Computed values

With r²SCAN+rVV10 on rescaled r²SCAN geometries, we obtain for N at an interstitial site in molybdenum phosphide [P-6m2, No. 187] (p(N2) = 1 bar, compound formation neglected) (remark: not checked against measurements) a log10 of the nitrogen solubility (atoms per host atom) at 100 °C of -38.1, a log10 of the nitrogen solubility (atoms per host atom) at 400 °C of -23.2 and a log10 of the nitrogen solubility (atoms per host atom) at 800 °C of -16.3.

Calculations on interstitial H in amorphous In2O3 (in cells of 150 atoms) (150-atom sample no. 4) with r²SCAN + transition-state theory (remark: a learned potential made the glass; the activation energy is too high, to judge by measurements on In-Ga-Zn oxides) yield a log10 of the defect diffusion coefficient in cm²/s for charge state +1 at 100 °C of -17.4, a log10 of the defect diffusion coefficient in cm²/s for charge state +1 at 200 °C of -14.1, a log10 of the defect diffusion coefficient in cm²/s for charge state +1 at 300 °C of -11.9 and a log10 of the defect diffusion coefficient in cm²/s for charge state +1 at 400 °C of -10.4.

With transition-state theory with Eckart tunneling on PBE0-D3(BJ)//ωB97X-D3(BJ), we obtain for the vapor-phase ligand metathesis of MoOCl4 with GeH4 giving MoH(O)Cl3 and GeH3Cl (remark: not checked against measurements) a log10 k at 100 °C (high-pressure limit, k in cm³ molecule⁻¹ s⁻¹) of -25.4, a log10 k at 200 °C (high-pressure limit, k in cm³ molecule⁻¹ s⁻¹) of -22.8, a log10 k at 300 °C (high-pressure limit, k in cm³ molecule⁻¹ s⁻¹) of -21.0 and a log10 k at 400 °C (high-pressure limit, k in cm³ molecule⁻¹ s⁻¹) of -19.8.

With r²SCAN molecular dynamics, we obtain for the recoil ejection of SiHBr from the surface of initially clean Si(100)-p(2×2) (asymmetric dimers) with 5.1 HBr/nm² added (entire SiHBr fragment knocked perpendicularly away from the surface, initially held by 2 Si–Si bonds with its Si atom 2.12 Å lower than the highest atom, lateral cell area 1.18 nm², 0 K) (remark: not checked against measurements) an estimated outward kinetic energy Ek retained by SiHBr after ejection by a recoil of 10.37 eV of 1.88 eV, an estimated outward kinetic energy Ek retained by SiHBr after ejection by a recoil of 10.95 eV of 2.97 eV, an estimated outward kinetic energy Ek retained by SiHBr after ejection by a recoil of 12.22 eV of 4.85 eV and an estimated outward kinetic energy Ek retained by SiHBr after ejection by a recoil of 15.21 eV of 8.76 eV.

With HSE06 hybrid DFT, we obtain for substitutional Re on the As site in arsenic selenide [C2/m, No. 12] (at the 4i position with 6 Se nearest neighbours at 2.68 Å on average) (remark: spin-orbit coupling matters here, and is left out; less sure for a partly filled d or f shell; a charge may not be stable; this method missed its lab check) a (+2/+1) defect level above the top of the valence band of 0.09 eV, a (+2/+1) defect level below the bottom of the conduction band of 0.93 eV, a (-1/-2) defect level above the top of the valence band of 0.98 eV and a (-1/-2) defect level below the bottom of the conduction band of 0.05 eV.

Calculations on substitutional Co on the Al site in sapphire (aluminum oxide) (charge -1, spin 3/2, about C3 symmetry, nucleus: O with 3 Al at 1.81 to 1.92 Å and 1 Co at 1.97 Å, 1.97 Å from the atom with the most spin, mean of 3 alike) with DD-PBE0 on HSE06 geometries yield a ¹⁷O A_iso of -13.2 MHz, a ¹⁷O anisotropic hfi parameter (A∥ − a)/2 of -2.80 MHz, a ¹⁷O NQCC of 2.07 MHz and a ∫(ρ↑ − ρ↓) dV over the atom's Voronoi cell of 0.043 electrons.

Calculations on a C atom (in a molecule with no bond to the surface; bonded to 3 H and C; one of 2 alike) of intact adsorbed SiH3(NEt2) on (101) surface of α-cristobalite SiO2 with a single-silanol density of 4.9 nm⁻² (adsorption density 0.61 nm⁻²) with HSE06 ΔSCF on r²SCAN+rVV10 geometries (remark: not checked against measurements) yield a core-level C 1s binding-energy shift (relative to C bonded to 3 H and C in gaseous SiH3(NEt2)) of -0.11 eV.

Calculations on the etch step (*Ge)(*Si)Si(OH)2 + H2O(g) + H2O(g) → (*Ge)Si(OH)3 + *SiH + H2O(g) (H2O breaking the Si-Si back bond, with a second H2O as the proton's relay; once the site has reacted with 1 H2O) on Si0.5Ge0.5(100)(2×1) with two H per dimer (one on each atom) (at the Si initially bonded to O at 1.64 and 1.65 Å, Si at 2.36 Å and Ge at 2.41 Å, breaking its 2.36 Å bond, 1.22 nm² cell) with rev-vdW-DF2//r²SCAN+rVV10 (remark: not checked against measurements; one random arrangement of the alloy; other bonds change too) yield a ΔE (separated reactants → separated products) of -0.72 eV, a reaction energy before product desorption (relative to isolated reactants) of -1.95 eV and a desorption energy of the gas-phase product of 1.23 eV.